Computed values

According to DFT (r2SCAN), a neutral vacancy on the Ti sublattice (V_Ti) (next to 1 Al, 8 Ru and 5 Ti) in Ti₅Ru₈Al₃ [P2/m, no. 10] (32-atom cell) has an average outward movement of the atoms coordinating the defect site of -0.025 Å and a greatest distance moved by any host atom of 0.070 Å.
According to PET-OMat-S (machine-learned potential), the (001) surface of Fe6CoPd5 [Immm] (16.8 Å film) has a γ_surf of 1.74 J/m².
At the DFT (r2SCAN) level, substitutional Nb on the Hf site (Nb_Hf) in ScHfPt₄Al₂ [P6̄m2, no. 187] (1 in 4) shows a cell parameter a of 4.238 Å, a lattice constant c of 8.668 Å, an average nearest-neighbor distance at the 8-coordinate dopant site of 2.810 Å and a volume change per atom of -0.476 %.
According to hybrid DFT (HSE06), the RhCoNiAl₃ (112̄0) surface [P3m1, no. 156] (8.2 Å film) has a net magnetization of 0.25 μ_B/atom.
At the DFT (r2SCAN) level, ordered Sn₀.₆Si₀.₃Ge₀.₁ [R3m, no. 160] shows a ΔH_mix relative to Sn₃Ge₂ (R3m) and Sn₃Si₂ (R3m) of 5.750 meV atom⁻¹.
According to optB88-vdW, substitutional W on the Ta site (W_Ta) (site 2 of 2) in Ti₃Ta₂NbRu₆ [P4mm, no. 99] (1 in 4) has a density of states within about 0.4 eV of the Fermi energy of 0.868 states/eV per atom.
At the DFT (r2SCAN) level, Ge substituting for As in BaMgAsH [P3m1] (1 in 9) shows an energy of substitution of 2.26 eV.
According to hybrid DFT (HSE06), substitutional Cl on the Se site (Cl_Se) in a sheet of TeSe₂ (1 in 24) has a theoretical largest Eg near the Fermi energy of 1.115 eV, a theoretical gap between the highest occupied and lowest unoccupied levels of 1.006 eV, a M_tot per cell of 1 μ_B and a maximum atom-resolved spin moment of 0.479 μ_B.
At the hybrid DFT (HSE06) level, Ag substituting for Pd in Pd2In3 [P-3m1] (1 in 12) shows an energy of substitution of 1.47 eV.
At the DFT-PBEsol level, IrRh2Zn [I-4m2] shows a density of states within about 0.4 eV of the Fermi energy of 0.790 states/eV per atom.
At the rev-vdW-DF2 level, the TiZnGa (112̄0) surface [P6̄m2, no. 187] (16.7 Å film) shows a WF of 4.66 eV.
At the RS-DDH level, Cs₂AcLaS₄ [P2/m, no. 10] shows a theoretical largest Eg near the Fermi energy of 3.980 eV and a theoretical gap between the highest occupied and lowest unoccupied levels of 3.980 eV.
At the HSEsol level, the trirutile nickel tantalate (001) surface (4.5 Å film) (remark: doubtful: it includes the strain energy of another functional's geometry) shows a γ_surf of 3.16 J/m².
At the hybrid DFT (HSE06) level, substitutional Mo on the Ti site (Mo_Ti) (site 1 of 6) in Ti₂CN [P3m1, no. 156] (1 in 24) (remark: doubtful) shows an energy of substitution of 2.83 eV.
According to DFT (LDA), Y2ScAs2 [P4/mbm] has a density of states within about 0.4 eV of the Fermi energy of 0.774 states/eV per atom.
At the PET-OMat-S (machine-learned potential) level, PdAu2Zn2 [R-3m] shows a compression modulus of 123 GPa.
At the HISS level, TaNbRu₅Co [P4/mmm, no. 123] shows a density of states within about 0.4 eV of the Fermi energy of 0.797 states/eV per atom.
At the DFT-PBEsol level, the La₂AlSi (010) surface [P2₁/m, no. 11] (12.2 Å film) shows a density of states within about 0.2 eV of the Fermi energy of 0.727 states/eV per atom.
At the hybrid DFT (HSE06) level, substitutional Fe on the Ta site (Fe_Ta) in fergusonite lutetium orthotantalate [C2/c, no. 15] (1 in 4) shows a theoretical largest Eg near the Fermi energy of 2.279 eV, a theoretical gap between the highest occupied and lowest unoccupied levels of 2.279 eV, a M_tot per cell of 3 μ_B and a maximum atom-resolved spin moment of 2.764 μ_B.
At the DFT (r2SCAN) level, neutral interstitial N (Nᵢ) in MgRhSi₂ [Cmcm, no. 63] (32-atom cell) shows a density of states within about 0.4 eV of the Fermi energy of 0.243 states/eV per atom.
According to DFT (r2SCAN), substitutional La on the Sr site (La_Sr) in Ba₅Sr₂Ca₅ [C2/m, no. 12] (1 in 6) has a cell parameter a of 14.10 Å, a lattice parameter b of 6.707 Å, a lattice constant c of 14.08 Å, an average nearest-neighbor distance at the 14-coordinate dopant site of 4.291 Å and a volume change per atom of -1.569 %.
At the DFT (r2SCAN) level, CsNa2Bi [P-3m1] shows a cell parameter a of 5.610 Å and a lattice constant c of 11.57 Å.
At the optB86b-vdW level, substitutional Sn on the Bi site (Sn_Bi) in Mg₂ScBiO₆ [R3, no. 146] (1 in 4) (remark: doubtful: it includes the strain energy of another functional's geometry) shows an energy of substitution of -0.68 eV.
According to DFT (LDA), Ti₃VC₃ [Cmcm, no. 63] (remark: doubtful: it includes the strain energy of another functional's geometry) has a heat of formation of -0.75 eV/atom.
According to DFT-PBEsol, WTiSiGe₃ [C2, no. 5] has a Debye temperature ΘD from the average sound velocity of 442.6 K.
At the r2SCAN+SOC level, the Sc₃AsTe (100) surface [P2₁/m, no. 11] (6.4 Å film) shows a γ_surf of 0.99 J/m².
According to hybrid DFT (HSE06), the BaAg₂GaGe (100) surface [P4/nmm, no. 129] (4.5 Å film) has a theoretical band gap of 0.00 eV.
At the DFT (r2SCAN) level, substitutional Bi on the Ca site (Bi_Ca) in LiCaAlN₂ [P2₁/c, no. 14] (1 in 8) shows a theoretical largest Eg near the Fermi energy of 1.491 eV and a theoretical gap between the highest occupied and lowest unoccupied levels of 0.670 eV.
At the DFT-PBEsol level, SnSi₃C [C2/m, no. 12] shows a cell parameter a of 5.642 Å, a lattice parameter b of 3.257 Å and a lattice constant c of 18.65 Å.
According to hybrid DFT (HSE06), the (100) surface of Mn3Pd7 [C2/m] (6.8 Å film) (remark: not the ground state) has a net magnetization of 1.53 μ_B/atom.
According to BEEF-vdW, a neutral vacancy on the Sb sublattice (V_Sb) (4-fold site) in Ca₂Pd₄InSb₃ [P4̄m2, no. 115] (30-atom cell) has a density of states within about 0.4 eV of the Fermi energy of 0.523 states/eV per atom.
According to HSE03+SOC, a neutral Al vacancy (next to 8 Al, 3 Nb and 1 Ti) in TiNbWAl9 [Cm] (36-atom cell) has a density of states within about 0.4 eV of the Fermi energy of 0.282 states/eV per atom.